LAK predicts that HfMn [P-6m2] (remark: not the ground state) has an average volume per atom of 20.2 Å3/atom.
LAK gives GeSiW [Cmcm] (remark: doubtful) an average DOS within approximately ±0.2 eV of the Fermi level of 0.088 states/eV per atom.
MACE-MPA-0 (machine-learned potential) predicts that BaMgSe2 [R-3m] (at 6 GPa) (remark: without LO-TO splitting) has a highest Γ-point phonon frequency of 256 cm⁻¹.
r2SCAN+rVV10 gives Be<sub>2</sub>CoMn [Fm-3m] a net magnetic moment μ of 0.84 Bohr magnetons per atom.